DFT results

crystal; case; functional; remark; hydrogen binding energy with respect to interstitial H 5.0 Å into amorphous InGaZnO4 (positive = bound), Fermi level at the valence-band maximum of amorphous InGaZnO4 [eV]; E_bind (> 0 if bound) relative to interstitial H 5.0 Å into amorphous InGaZnO4, EF at mid-gap (a-InGaZnO4) [eV]; energy to release H to an interstitial site 5.0 Å into amorphous InGaZnO4, Fermi level at the CBM of amorphous InGaZnO4 [eV]
Al_Ga accompanied by added H near the interface of an a-SiO2 layer on a-InGaZnO4 (model #2); 2.3 Å into the amorphous InGaZnO4 from interface 1; r²SCAN; "one site in one model; not checked against measurements"; 0.25; 0.25; 0.25